First-principles data

beta-Cu₂V₂O₇ by OFR2 (remark: not the ground state) → magnetic moment 0.18 μB per atom
WMn₂Ga (Fm-3m, no. 225) by mBEEF → magnetic moment 1.24 μB per atom
Pt₂Cu, (0001)-cut slab, thickness of about 13 Å, with substitution of the outermost Pt by Ni by HSE06 (remark: doubtful) → magnetic moment 0.26 μB per atom
FeNiTe (P-3m1, no. 164) by LDA → magnetic moment 0.77 μB per atom
TiFePt2 (I4/mmm), (100) surface, 7.7 Å film by WC (remark: doubtful) → magnetic moment 0.57 μB per atom
FeZn₂ (Cmcm, no. 63), (110) slab, film 10.2 angstroms in thickness by PBEsol → magnetic moment 0.73 μB per atom
Li₃CeSb₂ (P-3m1, no. 164), (10-10) slab, film 7.9 angstroms in thickness by r2SCAN → magnetic moment 0.17 μB per atom
MnPdS2 (R-3m) by r2SCAN → magnetic moment 0.77 μB per atom
SrPbCrReO₆ (F-43m, no. 216) by LDA+U (remark: doubtful) → magnetic moment 0.10 μB per atom
Tl₂ReCl₆ (Fm-3m, no. 225), (111) slab, film 11.2 angstroms in thickness by PBEsol (remark: not the ground state) → magnetic moment 0.33 μB per atom
Ni₄Zn (I4/m, no. 87), (100) slab, film 8.3 angstroms in thickness by PBEsol → magnetic moment 0.37 μB per atom
Fe₈Sn (I4/mmm, no. 139), (001) slab, film 5.3 angstroms in thickness by r2SCAN → magnetic moment 2.50 μB per atom
Sc₂Ni₆Si, (100)-cut slab, ≈8-Å-thick layer with the outermost Ni substituted by Co, indices in the ordered crystal's lattice basis by vdW-DF-cx → magnetic moment 0.25 μB per atom
Ba₃FeSb₂O₆ (P-3m1, no. 164), (10-10) slab, film 15.0 angstroms in thickness by HSE06 (remark: not the ground state) → magnetic moment 0.36 μB per atom
ZrHf₂Ta₂Co (I-4m2, no. 119) by HSE06 → magnetic moment 0.17 μB per atom
MnRuCoSn (F-43m, no. 216), (110) slab, film 8.6 angstroms in thickness by r2SCAN → magnetic moment 1.31 μB per atom